Q: What does RPBE on r²SCAN+rVV10 geometries give for Sb adatom on free-standing 1H-WS<sub>2</sub> monolayer with a W monovacancy (remark: not checked against measurements; a trap on the path costs more to leave; assumes that the spin changes freely; leaving the opening costs more)?
A: The barrier to pass through the sheet from where it lands is 1.48 eV.

Q: What does rev-vdW-DF2 on r²SCAN+rVV10 geometries give for free-standing defect-free H-phase WSe<sub>2</sub> monolayer with one Ni adatom, at 6% biaxial tensile strain (remark: not checked against measurements)?
A: The barrier to pass through the sheet from where it lands is 0.77 eV.

Task: estimate the r²SCAN+rVV10 result for an isolated V atom on suspended single-layer h-BN containing a hexavacancy (one hexagonal ring removed) (remark: not checked against measurements; the atom falls into the opening, which then holds it; leaving the opening costs more).
Answer: barrier to pass through the sheet from where it lands 0.00 eV

Q: What does RPBE on r²SCAN+rVV10 geometries give for single K atom on freestanding 1H-WSe<sub>2</sub> monolayer with two adjacent Se column vacancies (four Se atoms missing) (remark: not checked against measurements)?
A: The barrier to pass through the sheet from where it lands is 2.82 eV.